DFT results

Calculations on the etch step (*O)2SiF2 + CF3(g) → (*O)SiF2• + *OCF3 (CF3• breaking the Si-O back bond, from the O side; once the site has reacted with 1 HF) on am-SiO₂ with 4.1 F per nm² of surface (starting geometry around one Si atom: Si-F bonds of 1.56 and 1.57 Å, Si-O bonds of 1.60 and 1.60 Å, in a cell of 1.45 nm²) with r2SCAN+rVV10 (remark: this method missed its lab check on barriers; a structure isn't fully relaxed; one patch of a glass that a learned potential made; one site of one small amorphous model; semilocal DFT tends to lower or remove radicals' barriers; the surface is metastable, as it has a lower form) yield a saddle-point energy relative to the separated reactants of 3.20 eV.

With harmonic transition-state theory on RPBE//rev-vdW-DF2, we obtain for the reaction SiHCl3* → SiHCl2* + Cl* on Si-terminated tetragonal WSi2(112) precovered with 4.8 CH3 per nm² (1.24 nm² cell) (remark: the surface itself rearranges; the layer rearranges into a higher form than its reference, and a lower one may exist; the barrier may be too high, as the path starts above the reactants' lowest state) a log10(k_rev/s⁻¹) at 300 °C, per site at unit coverages of 4.9.

Calculations on a carbon dopant on a nitrogen site adjacent to a titanium dopant on an aluminum site in wurtzite AlN (charge 0, atom: C with 1 Ti at 1.90 Å and 3 Al at 1.94 Å, part of the defect) with r2SCAN yield a ground-state q_Bader(C) of -2.47 e.

Calculations on intact adsorbed TiCl4 on surface-fluorinated (1̄11)-oriented monoclinic HfO₂ (fluorine areal density 18.3 nm⁻²) (coverage = 0.76/nm2) with r2SCAN on r2SCAN+rVV10 geometries (remark: the surface is metastable, as it has a lower form; partly dissociated, with a bond stretched by over 18%; a bond of the surface opens) yield a ΔVL on adsorption with respect to the adsorbate-free substrate of 0.19 eV.